{"formula": "In2PSb", "sg": "I-42d", "xc": "r2SCAN", "compression modulus [GPa]": 54}
{"formula": "monoclinic Ba2Au4SiGeS4Se4", "sg": "P2", "xc": "MACE-MPA-0 (machine-learned potential)", "compression modulus [GPa]": 16}
{"formula": "cubic titanium osmium ruthenium silicide (Ti2OsRu3Si2)", "sg": "Pn-3m", "xc": "PET-OMAD-S (machine-learned potential)", "compression modulus [GPa]": 248}
{"formula": "monoclinic Cs3BAs2", "sg": "C2/c", "xc": "PBEsol", "compression modulus [GPa]": 15}
{"formula": "RuC2", "sg": "Pmmn", "xc": "PBEsol", "compression modulus [GPa]": 209}
{"formula": "Co5PtNi2", "sg": "Cm", "xc": "PET-OMat-S (machine-learned potential)", "compression modulus [GPa]": 193}
{"formula": "tetragonal Zr-Ti-Cu compound ZrTiCu", "sg": "P4/nmm", "xc": "HSE06", "compression modulus [GPa]": 117}
{"formula": "monoclinic Ba4LiCu2AgAs4", "sg": "Cm", "xc": "PET-MAD-S 1.6 (machine-learned potential)", "compression modulus [GPa]": 37}
{"formula": "monoclinic Cs3KSc2In2O8", "sg": "C2/m", "xc": "SevenNet-l3i5 (machine-learned potential)", "compression modulus [GPa]": 84}
{"formula": "tetragonal Cr-Co-Ga compound CrCo4Ga3", "sg": "P4/mmm", "xc": "PBEsol", "compression modulus [GPa]": 209}
{"formula": "monoclinic diindium sulfide", "sg": "P2_1/m", "xc": "PBEsol", "compression modulus [GPa]": 43}
{"formula": "monoclinic francium lithium silver sulfide (FrLiAg2S2)", "sg": "C2/m", "xc": "PBEsol", "compression modulus [GPa]": 12}
{"formula": "monoclinic silicon(IV) sulfide", "sg": "P2_1/c", "xc": "r²SCAN+D3(BJ)", "compression modulus [GPa]": 19}
{"formula": "trigonal HfZr3Sb2P2", "sg": "P3m1", "xc": "PBEsol", "compression modulus [GPa]": 126}
{"formula": "monoclinic Ga5P3As2", "sg": "Cm", "xc": "MACE-MPA-0 (machine-learned potential)", "compression modulus [GPa]": 77}
{"formula": "monoclinic AgAlSTe", "sg": "Cc", "xc": "WC", "compression modulus [GPa]": 59}
{"formula": "Ta6InSn", "sg": "Pm-3", "xc": "SevenNet-0 (machine-learned potential)", "remark": "doubtful: the cell is unstable against strain in DFT", "compression modulus [GPa]": 190}
{"formula": "Cu2HfSe3", "sg": "P21/m", "xc": "PET-OMat-S+D3(BJ) (machine-learned potential)", "compression modulus [GPa]": 42}
{"formula": "ceria (ceric oxide)", "xc": "PBEsol", "compression modulus [GPa]": 193, "experiment": "bulk modulus = 220 GPa (fluorite)"}
{"formula": "hexagonal barium strontium calcium oxide (Ba3Sr2CaO6)", "sg": "P-62m", "xc": "rigid-ion Morse (force field)", "compression modulus [GPa]": 67}
{"formula": "tetragonal Y-Pd-Au-Ag compound YPdAuAg", "sg": "I-4m2", "xc": "SevenNet-0 (machine-learned potential)", "remark": "doubtful: it relaxed to a cell whose proportions differ from the given one's by over 8%", "compression modulus [GPa]": 88}
{"formula": "MgZnCd3STe4", "sg": "Cc", "xc": "PET-MAD-S 1.6 (machine-learned potential)", "compression modulus [GPa]": 42}
{"formula": "Bi3GaO6", "sg": "P21/c", "xc": "PBEsol", "compression modulus [GPa]": 128}
{"formula": "rhombohedral BaSb2B2O7", "sg": "R32", "xc": "MACE-MPA-0+D3(BJ) (machine-learned potential)", "compression modulus [GPa]": 79}